Crystal	Space group	System	Method	Remark	Formation energy [eV]
InGa3AlSb5	Cm	neutral Sb vacancy (next to 1 Al and 3 Ga), 30-atom cell, from the pure elements	GGA-PBE	doubtful	2.66
scandium indium nitride Sc2InN3	C2/m	neutral nitrogen monovacancy (V_N) (next to 2 In and 4 Sc), 36-atom host supercell, chemical potentials taken from the elemental phases	PET-OMat-S (machine-learned potential)	-	2.43
tantalum tungsten sulfide TaWS4	P-6m2	neutral sulfur monovacancy (V_S) (next to 3 W), 24-atom host supercell, chemical potentials taken from the elemental phases	SevenNet-0 (machine-learned potential)	doubtful: it includes the strain energy of another functional's geometry	3.00
tin silicide SnSi13	Cm	neutral tin antisite on the silicon site (Sn_Si) (site 4 of 13), Sn-rich environment, 42 atoms per supercell	GGA-PBEsol	-	0.51
M-type LuTaO4	C2/c	neutral O vacancy (4-fold site), 24-atom cell, from the pure elements	MACE-MPA-0 (machine-learned potential)	-	6.11
palladium nickel arsenide PdNiAs	P31m	neutral palladium monovacancy (V_Pd), 27-atom host supercell, chemical potentials taken from the elemental phases	r²SCAN	doubtful: it includes the strain energy of another functional's geometry	0.43
strontium titanium oxide SrTiO3	Pm	neutral native oxygen interstitial (O_i), 30-atom host supercell, chemical potentials taken from the elemental phases	MACE-MPA-0 (machine-learned potential)	-	1.45
InGaO3	R-3	neutral Ga interstitial, 40-atom cell, from the pure elements	PBE+D4	doubtful: it includes the strain energy of another functional's geometry	5.06
Cs4HfZrI12	R-3m	neutral Cs vacancy (site 1 of 2), 36-atom cell, from the pure elements	GGA-PBE	doubtful: it includes the strain energy of another functional's geometry	3.92
indium gallium aluminum oxide InGaAl2O6	R3	neutral aluminum monovacancy (V_Al) (site 2 of 2), 40-atom host supercell, chemical potentials taken from the elemental phases	AM05	doubtful: it includes the strain energy of another functional's geometry	11.55
ordered W0.5Mo0.5	Imma	neutral tungsten antisite on the molybdenum site (W_Mo), W-rich environment, 36 atoms per supercell	MACE-MPA-0 (machine-learned potential)	-	0.00
zirconium sulfide ZrS2	P-3m1	neutral sulfur monovacancy (V_S), -4.5% biaxial (0001) strain, 27-atom supercell, S-rich conditions	PET-OMat-S+D3(BJ) (machine-learned potential)	-	2.92
Al3BN4	Cmc21	neutral boron monovacancy (V_B), 32-atom host supercell, chemical potentials taken from the elemental phases	r²SCAN	-	7.50
mercury phosphide HgP4	P21/c	neutral phosphorus monovacancy (V_P) (next to 2 P), P-rich environment, 40 atoms per supercell	r2SCAN+D3(BJ)-ATM	doubtful: it includes the strain energy of another functional's geometry	1.54
ordered Ga0.5Al0.5P	I-42d	neutral gallium antisite on the aluminum site (Ga_Al), 32-atom host supercell, chemical potentials taken from the elemental phases	r²SCAN	-	0.44
Pt3Fe intermetallic	P4/mmm	neutral platinum monovacancy (V_Pt) (site 2 of 2), Pt-rich environment, 32 atoms per supercell	GGA-PBE	-	1.58
MgPbO2	P4mm	neutral Mg vacancy (site 1 of 3), 24-atom cell, from the pure elements	vdW-DF-cx	doubtful: it includes the strain energy of another functional's geometry	7.00
ordered Sn0.2Si0.3Ge0.5	Cm	neutral silicon monovacancy (V_Si) (site 1 of 2), 30-atom host supercell, chemical potentials taken from the elemental phases	WC	doubtful: it includes the strain energy of another functional's geometry	2.09
MoS2Se2W	P3m1	neutral tungsten monovacancy (V_W) (next to 6 S), 36-atom host supercell, chemical potentials taken from the elemental phases	LDA	doubtful: it includes the strain energy of another functional's geometry	5.81
ordered Ga0.2Al0.8N	C2/m	neutral native nitrogen interstitial (N_i), 30-atom host supercell, chemical potentials taken from the elemental phases	GGA-PBE	-	4.84
AlAsGaN	P3m1	neutral arsenic monovacancy (V_As) (next to 3 Al and 1 Ga), 32-atom host supercell, chemical potentials taken from the elemental phases	GGA-PBE	-	1.10
potassium platinum fluoride K2PtF6	P-3	neutral potassium monovacancy (V_K), 27-atom host supercell, chemical potentials taken from the elemental phases	GGA-PBE	doubtful: it includes the strain energy of another functional's geometry	5.33
lanthanum yttrium oxide LaYO3	R32	neutral oxygen monovacancy (V_O) (site 1 of 2), 40-atom host supercell, chemical potentials taken from the elemental phases	r2SCAN+D3(BJ)	-	7.12
CSi7	C2/m	neutral silicon monovacancy (V_Si) (site 5 of 7), Si-rich environment, 32 atoms per supercell	PET-MAD-S 1.6 (machine-learned potential)	-	2.79
TiTa2NbAl12 intermetallic	Pmmm	neutral aluminum antisite on the tantalum site (Al_Ta), 32-atom host supercell, chemical potentials taken from the elemental phases	PET-OMAD-S (machine-learned potential)	-	1.85
As5GaIn5P	P3m1	neutral arsenic monovacancy (V_As) (site 5 of 5), 36-atom host supercell, chemical potentials taken from the elemental phases	PET-OMat-S (machine-learned potential)	-	2.04
ordered Si0.5Ge0.5C	P-4m2	neutral carbon monovacancy (V_C) (next to 4 Si), 32-atom host supercell, chemical potentials taken from the elemental phases	GGA-PBEsol	-	4.16
HfS2Se2Sn	-	neutral tin antisite on the sulfur site (Sn_S) in a sheet, 36-atom host supercell, chemical potentials taken from the elemental phases	GGA-PBEsol	-	1.10
CdH6Si	R-3	neutral cadmium monovacancy (V_Cd), 32-atom host supercell, chemical potentials taken from the elemental phases	GGA-PBEsol	doubtful: it includes the strain energy of another functional's geometry	1.65
strontium titanium niobium oxide Sr2TiNbO6	Fm-3m	neutral strontium monovacancy (V_Sr), 30-atom host supercell, chemical potentials taken from the elemental phases	GGA-PBEsol	-	3.57
MgRuSn4 intermetallic	I4/mcm	neutral magnesium monovacancy (V_Mg), 24-atom host supercell, chemical potentials taken from the elemental phases	GGA-PBEsol	doubtful: it includes the strain energy of another functional's geometry	1.01
rock-salt MgS	-	neutral native magnesium interstitial (Mg_i), Mg-rich environment, 54 atoms per supercell	PBE+D3(BJ)	doubtful: it includes the strain energy of another functional's geometry	4.69